Simulation summary

amorphous Si<sub>3</sub>N<sub>4</sub> surface with 4.3 NH<sub>2</sub> and 4.3 NH groups per nm², as against an amorphous SiO<sub>2</sub> surface with 4.1 OH groups per nm², initial uptake of (ethylcyclopentadienyl)(pyrrolyl)ruthenium with no inhibitor, precursor at 10 Pa / transition-state theory on r²SCAN+rVV10 (no better than guessing on published processes) (remark: this method missed its lab check on sticking probabilities; first steps on ideal surfaces, not a film's selectivity; one patch of a glass that a learned potential made; the slab has a lower form; this approach missed its lab check on selectivity; uptake on SiO2 is rough) / log10 of the uptake rate on Si3N4 over that on SiO2 (250 °C): -9.1 / log10 of the uptake rate on Si3N4 over that on SiO2 (350 °C): -7.6